cubic BaHfS₃, neutral Hf antisite on the Ba site, relative to the pure elements, supercell of 40 atoms / GGA-PBE (remark: doubtful) / formation enthalpy 7.05 eV
Ge₅N₈Si in #216, neutral vacancy on the Ge sublattice (4-fold site), relative to the pure elements, supercell of 28 atoms / PBE+D3(BJ) (remark: doubtful: it includes the strain energy of another functional's geometry) / formation enthalpy 8.67 eV
CoNiSi2 in Pmn21, neutral Si vacancy (site 2 of 2), under -1.5% of biaxial strain in the (100) plane (on the ordered crystal's own axes), 32-atom cell, from the pure elements / MACE-MPA-0 (machine-learned potential) / formation enthalpy 2.80 eV
KO₃Ta in #123, neutral vacancy on the O sublattice (site 1 of 2), 30-atom supercell at -1% equibiaxial strain parallel to (001), pure elements as reservoirs / GGA-PBE / formation enthalpy 6.09 eV
MoRu₆W in #187, neutral vacancy on the Ru sublattice (site 2 of 2), relative to the pure elements, supercell of 24 atoms / GGA-PBE / formation enthalpy 2.76 eV
NbSi₄Ti in #38, neutral vacancy on the Ti sublattice, relative to the pure elements, supercell of 30 atoms / GGA-PBEsol / formation enthalpy 2.18 eV
VZn₃ in #221, neutral Zn antisite on the vanadium site, vanadium-rich, 32 atoms/cell / GGA-PBEsol / formation enthalpy 1.05 eV
HfO₄Ti in #12, neutral vacancy on the Hf sublattice, relative to the pure elements, supercell of 36 atoms / PET-OMat-S (machine-learned potential) / formation enthalpy 16.54 eV